DFT results

r²SCAN predicts that Ba2MgAu4Si3 (P-4m2) has a unit cell dimension a of 4.550 Å and a cell length c of 10.58 Å. r²SCAN predicts that an In dopant on a Si site (next to 8 Nb and 2 Si) in TaNb4Si3 (C2/c, no. 15) (1 of 12 replaced) has a unit cell dimension a of 11.30 Å, a lattice parameter b of 10.07 Å, a cell length c of 5.139 Å, an average of the 10 shortest interatomic distances from the doping site of 2.747 Å and a change in cell volume per atom of 1.966 %. r²SCAN gives Pd substituting for Ru in SrRu2P2 (I4/mmm) (1 in 10) a unit cell dimension a of 4.011 Å, a cell length c of 11.54 Å, an average of the 4 shortest interatomic distances from the doping site of 2.414 Å and a change in cell volume per atom of 0.897 %. Experiment gives ZnGeAs2 (I-42d) a = 5.672, c = 11.153 Å (chalcopyrite, 298 K). r²SCAN predicts that chalcopyrite ZnGeAs2 (I-42d, no. 122) has a unit cell dimension a of 5.682 Å and a cell length c of 11.18 Å. r²SCAN gives a N dopant on a P site (site 1 of 7) in Ga7AlP7As (Cm, no. 8) (1 of 14 replaced) a unit cell dimension a of 25.07 Å, a lattice parameter b of 3.837 Å, a cell length c of 6.647 Å, an average of the 4 shortest interatomic distances from the doping site of 2.067 Å and a change in cell volume per atom of -3.295 %. r²SCAN gives Tl substituting for Al in TiNi2Al (P63/mmc) (1 in 8) a unit cell dimension a of 4.026 Å, a cell length c of 7.582 Å, an average of the 6 shortest interatomic distances from the doping site of 2.524 Å and a change in cell volume per atom of 1.928 %. r²SCAN predicts that a Zn dopant on a Mg site in MgAl2O4 spinel (Fd-3m, no. 227) (1 of 8 replaced) has a unit cell dimension a of 8.084 Å, an average of the 4 shortest interatomic distances from the doping site of 1.945 Å and a change in cell volume per atom of -0.023 %. r²SCAN gives an Al dopant on a Ge site (site 5 of 8) in Sn3Ge8Si (Pmm2, no. 25) (1 of 16 replaced) a unit cell dimension a of 4.114 Å, a lattice parameter b of 4.164 Å, a cell length c of 17.87 Å, an average of the 4 shortest interatomic distances from the doping site of 2.491 Å and a change in cell volume per atom of 0.060 %. r²SCAN predicts that Ta3TiC4 (I4/mmm, no. 139) has a unit cell dimension a of 4.442 Å and a cell length c of 8.859 Å. r²SCAN gives S substituting for O (next to 2 Mg and 2 V) in MgV2O4 (Imma) (1 in 16) a unit cell dimension a of 5.990 Å, a lattice parameter b of 6.002 Å, a cell length c of 8.502 Å, an average of the 4 shortest interatomic distances from the doping site of 2.309 Å and a change in cell volume per atom of 4.052 %. r²SCAN gives Cd3La4Ge (P4/mmm) a unit cell dimension a of 3.953 Å, a cell length c of 15.01 Å, a mass per unit volume of 6.837 g/cm³, an average nearest-neighbor distance of 3.293 Å and an average distance from Cd to its 8 nearest neighbors of 3.428 Å. r²SCAN predicts that an Au dopant on a Ga site in LaCu2GaGe (I4mm, no. 107) (1 of 5 replaced) has a unit cell dimension a of 4.267 Å, a cell length c of 10.08 Å, an average of the 5 shortest interatomic distances from the doping site of 2.644 Å and a change in cell volume per atom of 0.760 %.